Calculated properties

r2SCAN+rVV10 predicts that a supported Ag_2 cluster on θ-TaN(0001) terminated by a complete NH layer at the next N positions (unreacted on the surface) (remark: this method missed its lab check; the program warned about an electronic state; the slab's magnetism may be an artefact; an idealized termination) has an energy of the heaped or upright form less the flat-lying form of -0.32 eV.
scalar-relativistic r2SCAN predicts that an isolated neutral Rb–Y atom pair (lowest electronic state found, head-on collision, vs. center-of-mass energy) (remark: not checked against measurements) has an apsis of the collision at 1 eV of 2.509 Å, an apsis of the collision at 3 eV of 2.210 Å, an apsis of the collision at 10 eV of 1.858 Å, an apsis of the collision at 30 eV of 1.531 Å, an apsis of the collision at 100 eV of 1.191 Å and an apsis of the collision at 300 eV of 0.901 Å.
ωB97X-D3(BJ) predicts that the gas-phase oxidative addition Ir(MeCp) + HCl → IrH(MeCp)Cl has a q_Hirshfeld(Ir) in the product of 0.13 e.
RPBE//r2SCAN+rVV10 gives the reaction Ni* + Ga(CH3)3(g) → [1 Ga in Ni's place, with 1 CH3 adsorbed]* + Ni(CH3)2(g) at a top Ni atom (originally bonded to 5 O) on bare NiO(100) (1.38 nm² cell) (remark: not checked against measurements; another spin state is close in energy) an energy change of the conversion reaction of 0.62 eV.
DD-RSH-CAM gives the Cl_i defect in ZB GaAs (remark: a lower state may be missing; spin-orbit coupling matters here, and is left out; this method missed its lab check) a trap level E_t − E_v (−/+) of 1.00 eV and a trap depth E_c − E_t (−/+) of 0.58 eV.
r2SCAN+rVV10 predicts that the reaction [C6H4N3]* + MoO2Cl2 → Cl* + [C6H4N3]MoO2Cl at a full inhibitor layer of benzotriazole (bound by benzotriazole + OH* → C6H4N3* + H2O; 2.1 per nm²), less one molecule per cell, on a-SiO2 with a surface OH coverage of 4.1 per nm² (1.45 nm² supercell) (remark: an unconfirmed saddle; one patch of a glass that a learned potential made; the reference layer relaxed to a lower form; the slab has a lower form) has a TS bond length of the reacting Mo–N pair of 3.06 Å, a TS bond length of the reacting Cl–Si pair of 2.18 Å, a TS bond length of the reacting Mo–Cl pair of 2.72 Å and a TS bond length of the reacting N–Si pair of 2.52 Å.
r2SCAN on r2SCAN+rVV10 geometries gives a surface Cu atom (bonded to 9 Cu, and to Al of the adsorbate; level with the adsorbate-free surface's top heavy atom; one of 3 alike) beside intact adsorbed AlCl on pristine Cu(111) (at a coverage of 1.14/nm²) an atoms-in-molecules (AIM) charge on Cu in the ground state of -0.33 e and a Cu Bader charge (core-hole state, incl. hole charge) of 0.20 e.
r²SCAN gives H interstitial in amorphous In-Ga-Zn-O (In:Ga:Zn = 1:3:6) (realization no. 8 of the 154-atom cell) (remark: a learned potential made the glass; the activation energy is too high, to judge by measurements) a long-range migration barrier from the lowest-energy site, charge state +1 of 1.26 eV.
ωB97X-D3(BJ) predicts that gaseous SOBr2⁺ (doublet, cation of: thionyl bromide) has a sulfur–oxygen distance of 1.431 Å, a distance between the central S atom and a coordinating Br atom of 2.127 Å, a Br–S–Br angle of 108 deg and a Br–S–O angle of 115 deg.
r²SCAN predicts that the F_O defect in melt-quenched amorphous InGaZnO4 (quench rate: 3 K/ps) (charge +1, as a fluoride ion, with F bonded to Zn at 2.04 Å, Ga at 2.25 Å, In at 2.25 Å) (remark: a learned potential made the glass) has a highest local vibrational mode frequency of the defect (harmonic, frozen host) of 366 cm-1 and a net atomic charge of that F from Bader analysis of -0.80 e.
LAK on r2SCAN geometries predicts that a Ga atom (bonded to 4 O; 3.11 Å from the defect) at interstitial H (charge -1; as H on metal; nearest metals Ga at 1.5 Å, Ga at 2.3 Å, Zn at 2.5 Å, Zn at 3.0 Å and Ga at 3.1 Å) in amorphous In-Ga-Zn oxide (In:Ga:Zn = 1:1:4) (remark: such values missed their lab check; a learned potential made the glass; usually not the lowest form at this charge; the sign means little, as η is near 1) has a C_Q(⁷¹Ga) of -6.8 MHz.
HSE06 on r2SCAN geometries gives a Ga atom (bonded to 4 O at 1.83 to 1.92 Å) (the lower in coupling of 2 such) in amorphous gallium zinc oxide with an atomic Ga:Zn ratio of 1:1 (pristine, quenched model 2) (remark: such values missed their lab check; a learned potential made the glass) a C_Q(⁷¹Ga) of -7.7 MHz.
harmonic transition-state theory on r2SCAN+rVV10//rev-vdW-DF2 predicts that *WOCl4 + *Zn → *WOCl3 + *ZnCl on W(110) (remark: the same calculation in rev-vdW-DF2 missed its lab check on barriers; only an estimate, as no saddle converged) has a log10 of the forward rate constant in s⁻¹ at 200 °C, per site at unit coverages of 11.9, a log10 of the forward rate constant in s⁻¹ at 300 °C, per site at unit coverages of 12.0, a log10 of the forward rate constant in s⁻¹ at 400 °C, per site at unit coverages of 12.2 and a log10 of the reverse rate constant in s⁻¹ at 300 °C, per site at unit coverages of 5.6.
HSE06 (partly with r2SCAN force constants) + T-matrix and Boltzmann transport gives the Sb_Ga defect in monoclinic Ga2O3 (octahedral Ga site, +2 charge state, free-carrier scattering neglected, defect concentration 1×10²⁰ cm⁻³) (remark: the same calculation in r2SCAN missed its lab check on dopants that give free carriers; the defect's scattering is probably a little low; the longest shear waves are probably too slow) a mean defect-induced phonon scattering rate at 1 THz of 0.18 ns⁻¹.
r2SCAN+rVV10 predicts that Cl(ads) on bare GaSb(110), atomic adsorption (surface coverage 0.63 /nm²) (remark: a self-trapped state could be lower; the gap nearly closes, so it's sensitive to the cell and method) has a ΔE_c,nl on adsorption (nonlocal dispersion term) of -0.11 eV, a zero-point energy change upon adsorption (ΔZPE) of 0.03 eV and a maximum harmonic frequency of the adsorbate of 340 cm-1.
rev-vdW-DF2 predicts that the reaction Ti(CH3CH(CH2)CH3)F3* → Ti(CH3C(CH2)CH3)F3* + H* on Al-terminated Al3Ti(110) (remark: this method missed its lab check; the barrier may be too low, as DFT didn't follow the whole path) has an activation energy (E_a) relative to the adsorbed reactant state of 0.54 eV.